Simulation summary

| Crystal | Method | Remark | Result |
|---|---|---|---|
| orthorhombic MgSiN2 (010)/trigonal CaSb2O6 (10-12) interface | r²SCAN+rVV10 with HSE06 band edges | - | hole barrier from MgSiN2 into CaSb2O6 2.65 eV; electron barrier from CaSb2O6 into MgSiN2 3.43 eV |
| chalcopyrite CuInTe2 (001)/zinc-blende ZnTe (100) interface, coincidence cell 2 | r²SCAN+rVV10 with HSE06 band edges | not checked against measurements | hole barrier from CuInTe2 into ZnTe 0.47 eV; electron barrier from ZnTe into CuInTe2 -0.74 eV |